Computed values

We ran HSE06 on r²SCAN geometries on an O atom (bonded to 2 Ga and 1 Zn; 3.03 Å from the defect) at interstitial H (charge -1; as H on metal; nearest metals Ga at 1.6 Å, Zn at 1.8 Å, Zn at 3.0 Å, Ga at 3.4 Å and Ga at 3.4 Å) in amorphous Ga-Zn oxide (Ga:Zn = 2:1) (remark: such values missed their lab check; a learned potential made the glass; usually not the lowest form at this charge) and found that its ¹⁷O NMR quadrupolar coupling parameter C_Q is 3.49 MHz.
When the (Hf_Al + Li_Al) complex in wurtzite AlN (P63mc) (charge 0, spin 1/2, about C1 symmetry, nucleus: Al with 4 N at 1.87 to 1.91 Å, 1.91 Å from the atom with the most spin) is calculated with HSE06, the ²⁷Al quadrupolar coupling constant is 5.82 MHz, the quadrupolar asymmetry parameter ηQ is 0.46, the net spin within the atom's Voronoi cell is 0.001 electrons, the s-orbital spin population in the atom's PAW sphere is -0.003 electrons, the p-orbital spin population in the atom's PAW sphere is -0.005 electrons and the d-projected spin magnetization within the atom's PAW sphere is 0.004 electrons.
We ran r²SCAN on an O atom (of a hydroxyl; neighbours In at 2.17 Å (which has 5 O), In at 2.30 Å (5 O), In at 2.36 Å (5 O); H at 0.970 Å; 0.97 Å from the defect) at two interstitial H from a split H2 (charge 0; as one H on metal and a hydroxyl; the metals nearest to either H are In at 1.8 Å, Zn at 2.3 Å, Zn at 2.4 Å, In at 2.8 Å and In at 2.8 Å) in amorphous In-Zn oxide (In:Zn = 5:1) (remark: such values missed their lab check; a learned potential made the glass) and found that its ¹⁷O NMR quadrupolar coupling parameter C_Q is -6.29 MHz and its ηQ is 0.22.
We ran r²SCAN on HSE06 geometries on Sn on Hf's site next to Zr on Hf's site in monoclinic HfO2 (P21/c) (charge -1, spin 1/2, about C1 symmetry, nucleus: Zr with 7 O at 2.02 to 2.27 Å, part of the defect, 3.87 Å from the atom with the most spin) (remark: this charge is never the stable one; the isotropic part is numerically unsure by about 3 MHz; the isotropic part lacks core polarization; in a test radical the isotropic part was over 25% off the all-electron value) and found that its ⁹¹Zr isotropic hyperfine coupling constant is -0.24 MHz.
When an O vacancy near the interface between monoclinic ZrO2(001) and amorphous SiO2, ZrO2 on top (3.5 Å into the amorphous SiO2 from interface 2, at a site bonded to 2 Si, Fermi level at the VBM of monoclinic ZrO2, against O2 molecules) is calculated with r²SCAN (remark: one site in one model; a nearby site is lower; a lower state of another sort isn't counted; includes a wider rearrangement of the stack; not checked against measurements), the formation energy of the defect with charge q = +2 is 2.28 eV.
When a shorted capacitor of polar (Pca21) Hf0.5Zr0.5O2 (001) between Mo(110) electrodes (8 cation planes thick, ordered alloy, bcc Mo strained to fit the film, abrupt single-domain model, polarization counted from cubic fluorite, with 1/6 O removed for each outermost cation at its top interface, polarized toward the top interface) is calculated with r²SCAN+rVV10 (remark: not checked against measurements), the out-of-plane electric field E_film (negative if opposed to the polarization P) is 0.2 MV/cm.
When Al3Sc(111)/WC-type TaN(0001) CSL heterointerface (N-terminated TaN) with interstitial C (one solute atom per 0.87 nm², matched at 1:4 surface cells, rotated by 0°, TaN strained by -1.6% and -1.6%) is calculated with r²SCAN (remark: this method missed its lab check; an idealized interface, with no sites tried inside the TaN; the conductor would break within itself first; the fracture surfaces are metastable), the Δ(2γ_int) per solute atom in the Rice-Wang model, solute on the TaN fracture surface (negative = embrittling) is 0.03 eV and the solute-induced change in the work of separation per unit area, with the solute left on the TaN fracture surface is 0.01 J m-2.
When the removal of one surface atom as Si(g) on Si0.5Ge0.5(100)-p(2×2) buckled dimers + 13.1 O/nm² (adsorbed on the bare surface) (1.23 nm² cell) is calculated with RPBE//r²SCAN+rVV10 (remark: not checked against measurements; a rebuilt layer, which a real surface needn't reach; an upper bound; one random arrangement of the alloy), the E_removal (easiest site found, any ligands from the surface) is 5.80 eV.
When substitutional P at the Se site in a freestanding 2H-WSe2 monolayer under a tensile biaxial strain of 2% is calculated with r²SCAN+rVV10, the stable charge state at midgap Fermi level is -1 e.
When the gas-phase reaction MoCl5 + Si(OH)(NH2)3 → Mo(OSi(NH2)3)Cl4 + HCl (second reactant: a molecular model of a silanol on nitride; surface modeled: silicon nitride) is calculated with ωB97X-D3(BJ) (remark: the new group bends back onto the metal, which a surface may not allow), the r_Mo–O (new bond in product 1) is 1.83 Å, the Mayer's bond order for the new molybdenum-oxygen bond in the first-listed product is 1.10 and the Mo Hirshfeld charge (first product) is 0.71 e.
When CH3N(CH3)NH* → N(CH3)2* + NH* on Hf/N-terminated HfN(100) is calculated with rev-vdW-DF2, the breaking N–N bond length in the transition state is 1.93 Å, the magnitude of the imaginary vibrational wavenumber at the saddle point, slab kept rigid is 584 cm-1, the net atomic Bader charges summed over the adsorbate in the transition state is -0.96 e and the change in forward activation energy on including zero-point energy is -0.11 eV.
When substitutional H at a site 4.6 Å below the Pt(111) surface (H sits at the side of the vacancy, whose formation is included) is calculated with r²SCAN+rVV10 on rescaled rev-vdW-DF2 geometries (remark: the same calculation in rev-vdW-DF2 missed its lab check on pure metals), the E_f(H_Pt) with μ_H = ½ E(H2, g) and μ_Pt from bulk Pt is 0.46 eV.
When Sb diffusion in bulk fcc Ir is calculated with PBEsol (remark: the same calculation in r2SCAN missed its lab check), the Sb_Ir–V_Ir pair migration barrier is 2.83 eV.
When Ba-deficient perovskite BaZrO3 with 1 Ba-site vacancy and 2 Ba-site Gd per 8 f.u. (lowest arrangement found, stress-free, space group Pmm2) is calculated with PBEsol (remark: not checked against measurements), the frequency of the lowest optical mode at Γ in the 39-atom cell without LO-TO splitting is 58 cm-1 and the highest zone-centre optical phonon frequency in the 39-atom cell without LO-TO splitting is 779 cm-1.
When the (Al_C + Al_C) complex in cubic diamond (C) (charge +1, spin 1/2, about Cs symmetry, nucleus: Al with 9 C at 1.78 to 2.13 Å and 1 Al at 2.19 Å, part of the defect, 3.56 Å from the atom with the most spin) is calculated with HSE06 (remark: the isotropic part lacks core polarization), the isotropic hyperfine parameter a for ²⁷Al is -6.67 MHz and the b(²⁷Al) = (A∥ − A_iso)/2 is 1.55 MHz.
When a Ta atom (bonded to 5 Cl, and to N of the surface) of intact adsorbed TaCl5 on clean β-Si3N4(0001) slab (coverage 0.67 per nm²) is calculated with PBEsol ΔSCF on r²SCAN+rVV10 geometries (remark: not checked against measurements; the surface is metastable, as it has a lower form; partly dissociated, with a bond stretched by over 18%; less sure, as electrons probably drifted into a level that the hole pulls down; less sure for a transition metal in a compound), the Ta 4f7/2 binding energy shift relative to Ta bonded to 5 Cl in gas-phase TaCl5 is -1.65 eV.
When a Si atom (bonded to H and 3 N, and to N of the surface) of intact adsorbed SiH(NMe2)3 on bare cubic TaN(100), distorted (coverage 0.65 per nm²) is calculated with PBEsol ΔSCF on r²SCAN+rVV10 geometries (remark: its lab check passed, but had no case like this; the thin slab distorts; the surface is metastable, as it has a lower form; the slab is probably too thin, so it may be 0.4 eV off), the Si 2p3/2 core-level binding energy relative to EF (calibrated against one experimental peak) is 101.75 eV.
We ran r²SCAN+rVV10 on a shorted MIM capacitor with a wurtzite AlN(0001) dielectric and Pt(111) electrodes (8 cation planes thick, fcc Pt strained to fit the film, abrupt single-domain model, with 1/3 N added for each outermost cation at its top interface, polarized away from the top interface, planes counted from the interface that the polarization points away from) (remark: not checked against measurements; an electrode reconstructed) and found that its average cation charge from Bader analysis in cation layer 1 is 2.40 e, its average cation charge from Bader analysis in cation layer 2 is 2.40 e, its average cation charge from Bader analysis in cation layer 3 is 2.40 e, its average cation charge from Bader analysis in cation layer 4 is 2.40 e, its average cation charge from Bader analysis in cation layer 5 is 2.40 e and its average cation charge from Bader analysis in cation layer 6 is 2.40 e.
When the wet-etch step in which H3PO4 in water breaks the Si-N bond of the SiCN cluster model SiF3-NHSi(CH3)3 (3 further explicit waters, etchant at 1 mol/L, associative path) is calculated with PBE0-D3(BJ)/SMD//B3LYP-D4 (remark: this method missed its lab check; the change with temperature is unreliable; rough, as its top isn't a saddle; ωB97M-V's Si-N barriers are far below those from measured etch rates), the common logarithm of the transition-state theory (TST) rate per bond per second in 1 molar etchant at 80 °C is 3.6 and the common logarithm of the transition-state theory (TST) rate per bond per second in 1 molar etchant at 160 °C is 5.5.
We ran HSE06 on Ti on Hf's site next to a vacancy of O in HfSiO4 (I41/amd) (in its lowest form at each charge) (remark: not checked against measurements) and found that its (+/0) CTL above the VBM is 3.83 eV, its ∂(ε(+1/0) − E_VBM)/∂P is -61 meV/GPa and its pressure derivative of the (+1/0) level depth below the conduction-band minimum is 86 meV/GPa.
We ran HSE06 on r²SCAN geometries on a metal with a share of the trapped electrons at interstitial H (charge -1; with two electrons trapped on metals) in amorphous In-Ga-Zn oxide (In:Ga:Zn = 3:1:2) (remark: such values missed their lab check, which had only other elements; a learned potential made the glass; most sites may ionize in a larger cell; some sites aren't minima in HSE06; most sites include a lasting rearrangement of the glass; most sites are probably less stable than at charge +1) and found that its absolute value of C_Q(¹¹⁵In), averaged over 34 In-occupied sites is 285 MHz, its min. absolute ¹¹⁵In QCC (C_Q, 34 In sites) is 98 MHz, its ¹¹⁵In nuclear quadrupole coupling constant C_Q (absolute value, maximum over 34 indium sites) is 443 MHz, its spread (1 s.d.) in the absolute value of the nuclear quadrupole coupling constant C_Q of ¹¹⁵In among 34 sites where the atom is indium is 85 MHz and its mean magnitude of the ¹¹⁵In quadrupolar coupling constant C_Q over the 16 sites coordinated by 4 O is 279 MHz.
When the (Hf_Ge + V_Ge) complex in quartz-type GeO2 (charge -1, spin 1/2, about C1 symmetry, nucleus: Hf with 6 O at 1.97 to 2.57 Å, part of the defect, 2.57 Å from the atom with the most spin) is calculated with r²SCAN on HSE06 geometries, the net spin within the atom's Voronoi cell is -0.004 electrons.
When C_i in Ni2Al3 (P-3m1) (another low site, C next to 5 Al, host Ni displaced off the lattice sites, 0.71 Å from the nearest ideal Ni site) is calculated with r²SCAN, the C Bader charge is -2.67 e and the carbon atomic volume V from Bader partitioning is 19.6 Å3.
When an adatom of Ta on free-standing monolayer 2H-WS2 is calculated with dielectric-dependent range-separated hybrid r²SCAN (remark: a charge is only barely stable), the maximum stable defect charge q_max is 2 e and the most negative stable charge state is -1 e.
We ran r²SCAN-D4//ωB97X-D3(BJ) on the gas-phase dissociative electron attachment e⁻ + AlCl2(hmds) → AlCl2 + hmds⁻ (hmds: bis(trimethylsilyl)amido) (remark: not checked against measurements) and found that its Eth (thermochemical, 0 K) is 2.12 eV.
When Au on Ga's site in beta-Ga2O3 (C2/m) (charge -1, spin 1/2, on the Ga site with 6 O at a mean 2.00 Å, about C1 symmetry, nucleus: Ga with 4 O at 1.80 to 1.86 Å, 3.37 Å from the atom with the most spin) is calculated with DD-PBE0 on HSE06 geometries, the ⁶⁹Ga quadrupole coupling constant is 20.6 MHz and the net spin within the atom's Voronoi cell is 0.004 electrons.
We ran r²SCAN on an O atom (bonded to 4 In; 3.16 Å from the defect) at an O vacancy holding two H (charge 0; as two H on metals; the missing O was bonded to 4 In; nearest metals In at 1.9 Å, In at 2.1 Å, In at 2.4 Å, In at 2.6 Å and In at 3.4 Å) in a-In-Zn-O (cation ratio In:Zn = 2:1) (remark: such values missed their lab check; a learned potential made the glass) and found that its ¹⁷O NMR quadrupolar coupling parameter C_Q is 1.45 MHz and its ηQ is 0.53.
When an O atom (bonded to 3 In and 1 Zn; 3.48 Å from the defect) at interstitial H (charge -1; as a hydroxyl; nearest metals Ga at 2.4 Å, In at 2.6 Å, In at 2.7 Å, In at 2.7 Å and In at 3.2 Å) in a-InGaZnO (In:Ga:Zn = 10:1:1) is calculated with r²SCAN (remark: such values missed their lab check; a learned potential made the glass; metals trap two of the electrons, and in HSE06 such forms are almost never as stable as charge +1; includes a lasting rearrangement of the glass), the ¹⁷O NMR quadrupolar coupling parameter C_Q is 2.62 MHz and the ηQ is 0.50.
When the reaction Si(SiH3)4(g) + H* → Si(SiH3)3* + SiH4(g) (exchange with a surface group; the two bonds swap partners) at a surface Si atom on H-terminated Si(001)-(2×1) (2.36 nm² cell) is calculated with HSE06-D3(BJ)//r²SCAN+rVV10 with a ωB97M-V cluster correction (remark: not checked against measurements), the adsorption energy prior to reaction (negative values indicate binding) is -0.73 eV, the reaction energy after byproduct desorption, relative to the separated reactants is -0.79 eV, the ΔE_rxn from separated reactants to products still adsorbed on the surface is -0.85 eV and the ΔE_des (gaseous product) is 0.06 eV.
When wurtzite ZnO:Y with 4.17% cation-site substitution and 2.08% of cation sites vacant for charge compensation (stress-free, one quasi-random Zn45Y2O48 cell, lowest unconstrained path found for polarization reversal in 48 formula units) is calculated with PBEsol (remark: not checked against measurements), the transition-state energy for polarization switching, relative to the initial polar state is 49.6 meV per formula unit.
When Si migration by the vacancy mechanism in ScAl (Pm-3m) (on Al's site, paired with a vacancy of Al) is calculated with RPBE on r²SCAN geometries (remark: not checked against measurements; the whole cell distorts, so it may depend on the cell's size; an upper bound; activation energies built on it missed their lab check), the activation energy for migration in three dimensions is 2.46 eV and the energy of the highest solute–vacancy exchange transition state above the lowest-energy solute–vacancy pair is 2.02 eV.
When a Zn atom (neighbours O at 1.94, 1.95 and 2.13 Å; H at 1.64 Å; nearest metal Ga at 2.99 Å; 1.64 Å from the defect) at interstitial H (charge -1; as H on metal; nearest metals Zn at 1.6 Å, Zn at 1.6 Å, Ga at 2.7 Å, Ga at 3.0 Å and Ga at 3.4 Å) in amorphous Ga-Zn oxide (Ga:Zn = 1:1) is calculated with r²SCAN (remark: such values missed their lab check; a learned potential made the glass; usually not the lowest form at this charge; includes a lasting rearrangement of the glass), the C_Q (e²qQ/h) of ⁶⁷Zn is 18.6 MHz and the ηQ is 0.69.